Calculated properties

Within PBEsol, O6 Sc2 Sr3 in I4/mmm, no. 139 (-2.4% (001) biaxial strain) is found to have a static dielectric constant ε_0 of 21.7.

Within r2SCAN+D3(BJ), Ba2 Br1 Ga1 O3 in P4/nmm, no. 129 is found to have a static dielectric constant ε_0 of 15.7.

Li2 S1 Sc1 Se3 Y1 in Pm, no. 6 was studied in PBEsol (remark: doubtful), where its static dielectric constant ε_0 equals 21.4.

Br3 Cl1 H3 I2 Li3 in Cm, no. 8 (+1% (001) biaxial strain) was studied in PBEsol, where its static dielectric constant ε_0 equals 6.3.

Within r²SCAN, Al4GaN5 in Immm is found to have a static dielectric constant ε_0 of 21.6.

Within PBEsol, Cd3 S5 Se1 Zn3 in P3m1, no. 156 (remark: doubtful) is found to have a static dielectric constant ε_0 of 9.8.

BaTe in Pm-3m (-1.5% biaxial strain in the (001) plane, other dimensions held) was studied in PBEsol (remark: doubtful), where its static dielectric constant ε_0 equals 27.3.

Within r²SCAN, BeCdO2 in Pmn21 is found to have a static dielectric constant ε_0 of 12.2.

Within r²SCAN, Ge2 O8 Ta1 Y1 in I4̄m2, no. 119 is found to have a static dielectric constant ε_0 of 14.4.

Within PBEsol, Be1 Hg1 Mg1 S3 in Imm2, no. 44 is found to have a static dielectric constant ε_0 of 12.1.

Al1 O5 S1 Sb1 Zn2 in P1, no. 1 was studied in PBEsol (remark: doubtful), where its static dielectric constant ε_0 equals 16.3.

I1 K1 O6 Sr2 in R3̄, no. 148 (-1.5% (112̄0) biaxial strain) was studied in PBEsol, where its static dielectric constant ε_0 equals 10.4.

Within r2SCAN+D3(BJ)-ATM, K2YO6Br in Fm-3m (on the lattice of K2YO6I) (remark: doubtful) is found to have a static dielectric constant ε_0 of 25.0.

ordered SrSe₀.₇₅Te₀.₂₅ in I4/mmm, no. 139 was studied in r²SCAN, where its static dielectric constant ε_0 equals 11.2.

Within r2SCAN+D3(BJ)-ATM, Br4 Na2 Sr1 in C2/m, no. 12 is found to have a static dielectric constant ε_0 of 5.6.

Within r²SCAN, O3 Pd1 Sr1 in C2/m, no. 12 (+2% (010) biaxial strain) is found to have a static dielectric constant ε_0 of 18.5.

Within r²SCAN, As1 Rh1 Zr1 in F4̄3m, no. 216 is found to have a static dielectric constant ε_0 of 21.4.

Within r²SCAN, Br6 Mg1 Na2 Sn1 in R3, no. 146 is found to have a static dielectric constant ε_0 of 14.1.

Mg3 S2 Se1 in Immm, no. 71 was studied in r2SCAN+D3(BJ), where its static dielectric constant ε_0 equals 14.9.

Ba1 Cu1 O4 in P1̄, no. 2 was studied in PBEsol (remark: doubtful), where its static dielectric constant ε_0 equals 13.1.

ordered Rb₁.₅K₀.₅O in P4̄m2, no. 115 was studied in PBEsol, where its static dielectric constant ε_0 equals 10.2.

Within PBEsol, Al1 Au1 Ti1 in F4̄3m, no. 216 (remark: doubtful) is found to have a static dielectric constant ε_0 of 29.3.

zircon-type lutetium orthovanadate in I4₁/amd, no. 141 (at 6 GPa) was studied in r²SCAN, where its static dielectric constant ε_0 equals 10.8.

Within r2SCAN+D3(BJ)-ATM, Br2 I4 In1 Na1 Sr2 in P1, no. 1 is found to have a static dielectric constant ε_0 of 8.8.

Ca2 Cd1 O3 in Immm, no. 71 was studied in PBEsol, where its static dielectric constant ε_0 equals 16.0.

As measured, unstrained GeO2 (phase not stated) has a static permittivity of 7.44 (in the basal plane, 298 K, infrared). Within r²SCAN, alpha-quartz germanium dioxide (-1.5% (0001) biaxial strain) is found to have a static dielectric constant ε_0 of 6.0.

Within r²SCAN, H1 I2 K1 in I4/mcm, no. 140 is found to have a static dielectric constant ε_0 of 9.8.

Within PBEsol, Au1 Ba2 F1 O2 in R3̄m, no. 166 is found to have a static dielectric constant ε_0 of 14.1.

Ga1 In2 N5 Y2 in R3̄m, no. 166 was studied in PBEsol, where its static dielectric constant ε_0 equals 45.9.

Within PBEsol, Cd5 In2 S8 in I4̄m2, no. 119 (remark: doubtful) is found to have a static dielectric constant ε_0 of 10.2.

Hg1 Mg2 Se5 Zn2 in I4̄m2, no. 119 (at 1.5 GPa) was studied in PBEsol (remark: doubtful), where its static dielectric constant ε_0 equals 10.9.

MgCu2SiS4 in Pmn21 (-1.2% biaxial strain in the (010) plane) was studied in r²SCAN, where its static dielectric constant ε_0 equals 8.0.